Calculated properties

Ir$_{21}$AlCd$_{2}$ (space group Immm)
functional: DFT-r2SCAN
mass density: 20.49 g/cm^3
mean NN distance: 2.690 Å
length of lattice vector a: 5.478 Å
b: 7.725 Å
cell parameter along the c axis: 16.42 Å
average nearest-neighbor distance around Cd (CN = 12): 2.763 Å

YIr$_{2}$B$_{2}$ (space group Fddd), (010) surface plane, film 6.9 angstroms in thickness
functional: DFT-r2SCAN
mean NN distance: 2.201 Å
separation of the film's two opposite outermost atomic planes: 5.641 Å
shortest nearest-neighbor distance: 1.963 Å

monoclinic Ta5WCN5 (space group Pm, #6)
functional: BEEF-vdW
density of states N(E) averaged over approximately E$_{F}$ ± 0.4 eV: 0.160 states/eV per atom

Nb3WSeTe7 (space group Cm), neutral Te vacancy (site 3 of 7), 36-atom cell, from the pure elements
functional: r2SCAN+rVV10
formation enthalpy: 2.68 eV

PdPtS$_{4}$ (space group Fdd2)
functional: PBEsol+DMFT
largest persistent d-electron local moment in the paramagnet: 0.128 μ_B
maximum short-time (τ = 0) d-shell moment: 0.867 μ_B
ratio of the quasiparticle effective mass to the band mass: 1.104

Sc$_{3}$Se$_{2}$S$_{2}$ (space group C2/m)
functional: DFT (LDA)
density of states N(E) averaged over approximately E$_{F}$ ± 0.2 eV: 0.305 states/eV per atom

Al$_{3}$B$_{2}$As$_{5}$ (space group Imm2)
functional: GAM
electron band mass: 0.33 m_0

rutile GeO$_{2}$ (space group P4$_{2}$/mnm), (100) surface plane, film 6.6 angstroms in thickness
functional: DFT-r2SCAN
ionisation energy: 8.89 eV